Calculated properties

r2SCAN gives ν-SmBO₃ an occupation n_5d per Sm atom of 1.2, a band center ε_5d − E_VBM of occupied Sm states of -3.00 eV, an occupation n_2p per B atom of 1.0, a band center ε_2p − E_VBM of occupied B states of -4.17 eV, an occupation n_2p per O atom of 4.9 and a band center ε_2p − E_VBM of occupied O states of -2.47 eV.
r2SCAN predicts that Cs₂PdAuO₄ (Amm2, no. 38) has an occupation n_2p per O atom of 5.0 and a band center ε_2p − E_VBM of occupied O states of -3.11 eV.